Calculated properties

SnSi4C5 in R3m, +3% uniaxial strain along [11-20]; GFN1-xTB (tight binding); hole mass (harmonic mean over directions) 1.126 m_e; energy relative to the unstrained cell 10.78 meV/atom; uniaxial stress, positive in tension 9.751 GPa
ScGe$_{2}$SbTe$_{5}$ in P3m1, No. 156; LDA; hole mass (harmonic mean over directions) 0.141 m_e